Computed values

compound, system, method, remark, isotropic ⁷³Ge hyperfine constant [MHz], anisotropic ⁷³Ge hyperfine coupling constant b (A∥ = a + 2b) [MHz]
germanium (Ge), "H-vacancy pair (H_i–V_Ge), at the measured lattice, charge 0, spin 1/2, about Cs symmetry, nucleus: Ge with 4 Ge at 2.45 to 2.47 Å, 4.17 Å from the atom with the most spin, mean of 2 alike", PBEsol on HSE06 geometries, "probably depends on the cell's size; sensitive to the k-mesh; rough, as it's sensitive to the k-mesh; the isotropic part lacks core polarization", -6.35, -1.99